Computed values

crystal	space group	case	method	remark	result
B2 InPd	-	-	DFT-r2SCAN	not checked against measurements	share of the projected density of states at the Fermi level (Pd s orbitals) 5 %; share of the projected density of states at the Fermi level (Pd p orbitals) 3 %; share of the projected density of states at the Fermi level (Pd d orbitals) 37 %; share of the projected density of states at the Fermi level (In s orbitals) 11 %; share of the projected density of states at the Fermi level (In p orbitals) 43 %; share of the projected density of states at the Fermi level (In d orbitals) 1 %
the gas-phase ligand exchange Ru(Me-amd)2(CO)2 + BH3 → RuH(Me-amd)(CO)2 + BH2N(C(CH3)(NCH3))(CH3)	-	Me-amd: N,N'-dimethylacetamidinate	ωB97M-V//ωB97X-D3(BJ) (ωB97X-V for some structures)	not checked against measurements	reaction enthalpy at 298 K -77.9 kJ/mol; Gibbs energy of reaction at 100 °C and 1 bar -97.0 kJ/mol; Gibbs energy of reaction at 200 °C and 1 bar -103.1 kJ/mol; Gibbs energy of reaction at 300 °C and 1 bar -109.3 kJ/mol; Gibbs energy of reaction at 400 °C and 1 bar -115.6 kJ/mol
a-Si3N4 with 4.3 NH2/nm² and 4.3 NH/nm²	-	reaction BuCCH → C6H9* + H* (by C-H scission, opening one of the surface's Si-N bonds; BuCCH = 1-hexyne), slab cell with a surface area of 1.16 nm²	r²SCAN+rVV10	its edge-sharing tetrahedra may be unusually reactive; one patch of a glass that a learned potential made; the slab has a lower form	length of the new H-N bond in the product 1.01 Å; length of the new C-Si bond in the product 1.85 Å
gas-phase dissociative ionization e⁻ + GeH2(OMe)2 → GeH2(OMe)⁺ + OCH3 + 2 e⁻	-	-	ωB97M-V//ωB97X-D3(BJ)	not checked against measurements	thermochemical threshold energy at 0 K 11.07 eV
an O vacancy with added F near the interface of amorphous HfO2 on amorphous InGaZnO4	-	6.3 Å into the amorphous InGaZnO4 from interface 1	HISS	one site in one model; a nearby site is lower; a lower state of another sort isn't counted; a lower structure may be missing; not checked against measurements	passivation reaction energy (negative if exothermic) exchanging atoms with F2 molecules (Fermi level at mid-gap of amorphous InGaZnO4) -3.41 eV; passivation reaction energy (negative if exothermic) from HF, releasing 1/2 H2 (Fermi level at mid-gap of amorphous InGaZnO4) -0.37 eV
substitutional C on the Ti site 1.0 Å below the Si-terminated C49-TiSi2(021) surface	-	axes a < c < b, C relaxes off the site	rev-vdW-DF2	this method missed its lab check on pure metals; the real surface would probably be partly covered by its own adatoms; metastable, as a structure with a displaced host atom lies lower	substitution energy (C taken from gaseous CH4 minus 2 H2, Ti returned to solid Ti) 4.61 eV; segregation energy (from the like site 4.5 Å deep, negative if this site is favored) -0.90 eV
CH overlayer on the Si-terminated (011) face of IrSi (b < a < c axis setting)	-	lateral cell area: 1.57 nm²	RPBE//rev-vdW-DF2	not checked against measurements; the surface itself rearranges	mean formation energy per adsorbate (7.6 per nm², against CH4(g) and H2(g)) 2.09 eV; mean formation energy per adsorbate (10.2 per nm², against CH4(g) and H2(g)) 2.23 eV; mean formation energy per adsorbate (10.8 per nm², against CH4(g) and H2(g)) 2.32 eV; mean formation energy per adsorbate (11.4 per nm², against CH4(g) and H2(g)) 2.37 eV; mean formation energy per adsorbate (12.1 per nm², against CH4(g) and H2(g)) 2.42 eV; mean formation energy per adsorbate (12.7 per nm², against CH4(g) and H2(g)) 2.51 eV
monoclinic ZrO2	-	defect pair of a vacancy on the O sublattice and a N-for-O substitution (V_O–N_O), charge 0, spin 1/2, on the O site with 4 Zr at a mean 2.21 Å and the O site with 3 Zr at a mean 2.09 Å, about C1 symmetry, nucleus: Zr with 5 O at 2.06 to 2.29 Å and 1 N at 2.09 Å, 3.48 Å from the atom with the most spin	PBEsol on HSE06 geometries	hardly checked against measurements for such a metal; much of the isotropic part may be the PAW potential's error; the isotropic part is numerically unsure by about 3 MHz; the orbital term is left out, and may be large; the isotropic part lacks core polarization	isotropic ⁹¹Zr hyperfine coupling a -17.9 MHz
wurtzite-structure GaN	-	(0001)-oriented film, -2% biaxial strain	r²SCAN+rVV10	-	effective coordination number of Ga 4.0; mean bond length of Ga 1.924 Å; effective coordination number of N 4.0; mean bond length of N 1.924 Å
gaseous ClO2	-	name: chlorine dioxide	ωB97M-V//ωB97X-D3(BJ)	not checked against measurements; unsure, as CCSD(T) disagrees	vertical ionization energy 10.80 eV
gaseous Mo(CO)(NH3)	-	name: ammine(carbonyl)molybdenum	r²SCAN-D4//ωB97X-D3(BJ)	not checked against measurements	vertical ionization energy 5.82 eV; adiabatic ionization energy 5.61 eV; vertical electron affinity 0.49 eV; adiabatic electron affinity 0.54 eV; anion vertical detachment energy 0.52 eV
In-Ga-Zn oxide (amorphous, 1:3:2 metal atomic ratio)	-	Ga atom (neighbours O at 1.85, 1.86 and 1.90 Å; H at 1.62 Å; nearest metal Ga at 2.83 Å; 1.62 Å from the defect) at an O vacancy holding one H (charge 0; as H on metal; the missing O was bonded to 2 Ga and 1 Zn; nearest metals Ga at 1.8 Å, Ga at 1.9 Å, Zn at 2.6 Å, Ga at 3.5 Å and Zn at 3.6 Å)	LAK on r²SCAN geometries	not checked against measurements; a learned potential made the glass; the isotropic part lacks core polarization; this form is never the stable one in HSE06	isotropic ⁶⁹Ga hyperfine coupling 876 MHz; principal ⁶⁹Ga hyperfine value (smallest in size) 848 MHz; principal ⁶⁹Ga hyperfine value (middle in size) 849 MHz; principal ⁶⁹Ga hyperfine value (largest in size) 930 MHz
TiO2 in the rutile structure with La on 2 of the Ti sites and 1 O site left vacant in 12 formula units	-	lowest in energy of the arrangements tried, relaxed to σ_ij = 0, P1 space group, indexed on the ideal rutile cell with a ≤ b	r²SCAN+rVV10	not checked against measurements; the rutile cell is probably only metastable; the rutile cell is partly reconstructed; the rutile cell can't hold a distortion that may lower it; an anion lies between two sites, so this means little; undoped rutile TiO2 comes out much too soft; includes local shifts around the defects	mean polar displacement of Ti along a 0.110 Å; mean polar displacement of Ti along b 0.158 Å; mean polar displacement of Ti along c 0.071 Å
TiC	Fm-3m, no. 225	Mn impurity, chemical-potential range limited by precipitation of the pure elements or by vacancies forming spontaneously, without other compounds as competing phases	RPBE on r²SCAN geometries	not checked against measurements	equilibrium activation energy of diffusion as an interstitial, from its most stable site (Ti-rich) 5.30 eV; equilibrium activation energy of diffusion as an interstitial, from its most stable site (C-rich) 5.80 eV
antipolar orthorhombic (Pbca) Hf0.5Zr0.5O2 with Cr on 6.25% of the cation sites and compensating vacancies on 1.56% of the O sites	-	stress-free, one quasi-random Hf15Zr15Cr2O63 cell	HSE06 on r²SCAN+rVV10 geometries	not checked against measurements	highest filled level relative to the polar Pca21 phase's (aligned at the anions) 0.25 eV; lowest empty level relative to the polar Pca21 phase's (aligned at the anions) 0.26 eV
low-density amorphous structure of InGaZnO4 at 4.75 grams per cubic centimetre	-	Ga atom (bonded to 4 O; 3.95 Å from the defect) at interstitial H (charge +1; as a hydroxyl; nearest metals Ga at 2.6 Å, In at 2.8 Å, Ga at 2.9 Å, Zn at 3.0 Å and Zn at 3.4 Å)	DFT-r2SCAN	not checked against measurements; a learned potential made the glass; without the cell's charged background, about 0.2 eV higher per unit of positive charge; with the core hole its sign may differ	initial-state Ga 1s binding-energy shift (relative to its element's mean in the defect-free film) 0.17 eV; initial-state Ga 1s binding-energy shift (relative to the same atom without the defect) 0.12 eV
amorphous In-Ga-Zn oxide (In:Ga:Zn = 3:2:1)	-	O atom (bonded to 1 In, 1 Ga and 1 Zn; 3.29 Å from the defect) at an O vacancy holding one H (charge -1; as H on metal; the missing O was bonded to 3 In and 1 Ga; nearest metals Ga at 1.6 Å, In at 1.7 Å, In at 2.3 Å, In at 2.5 Å and Ga at 3.7 Å)	DFT-r2SCAN	such values missed their lab check; a learned potential made the glass; it may ionize in a larger cell; metals trap two of the electrons, and in HSE06 such forms are almost never as stable as charge +1	quadrupole coupling C_Q of ¹⁷O 4.90 MHz; field-gradient asymmetry η 0.17
interstitial platinum within the layer of free-standing single-layer 2H-MoS2	-	-	rev-vdW-DF2	the same atoms are lower as another defect; not checked against measurements	binding energy of the free neutral atom to the sheet (positive if bound) -1.31 eV
Cu (111), bare	-	reaction HfCp(NMe2)3 → Hf(C5H5)(NMe2)2* + NMe2* (HfCp(NMe2)3 = (cyclopentadienyl)tris(dimethylamido)hafnium) at a full inhibitor layer of diethyl sulfide (bound by Et2S → C4H9S* + ½ H2; 2.7 per nm²), less one molecule per cell,, slab cell with a surface area of 1.48 nm²	r²SCAN+rVV10	not checked against measurements; the inhibitors move aside, over an unknown barrier	reaction energy (from the separated reactants to the adsorbed products) -0.01 eV
indium zinc oxide (amorphous, 1 In per 3 Zn)	-	O atom (bonded to 1 In and 3 Zn; 3.36 Å from the defect) at interstitial H (charge +1; as a hydroxyl; nearest metals Zn at 2.5 Å, In at 2.6 Å, Zn at 2.6 Å, Zn at 2.6 Å and Zn at 2.6 Å)	LAK on r²SCAN geometries	such values missed their lab check; a learned potential made the glass	quadrupole coupling C_Q of ¹⁷O -3.16 MHz
Ir	Fm-3m	free-standing 1.33 nm thick (111) film, 6 atomic layers, 300 K, current along [10-1]	RPBE on rescaled r²SCAN geometries	not checked against measurements	ballistic conductance per width 30.8 G₀/nm; ballistic conductance per cross-sectional area 1.77 ×10¹⁵ S/m²; ratio to the bulk's ballistic conductance per area 0.890; ratio to the bulk's conductivity (at the same constant relaxation time) 0.683
the gas-phase dissociative ionization e⁻ + ZnEt2(OMe2) → ZnEt(OMe2) + C2H5⁺ + 2 e⁻	-	-	ωB97M-V//ωB97X-D3(BJ)	not checked against measurements	thermochemical threshold energy at 0 K 10.92 eV
RuH2(PF3)3(a) → RuH(PF3)3(a) + H(a) on the Ru(0001) facet	-	-	optB88-vdW//rev-vdW-DF2	this method puts whole depositions too far uphill	reaction energy (each species adsorbed separately) -0.19 eV
PbSc3B	Pm-3m, no. 221	r2SCAN-relaxed structure	LAK	-	ballistic conductance per area (across the (001) plane) 0.103 ×10¹⁵ S/m²; ballistic conductance per area (across the (110) plane) 0.102 ×10¹⁵ S/m²; ballistic conductance per area (across the (111) plane) 0.106 ×10¹⁵ S/m²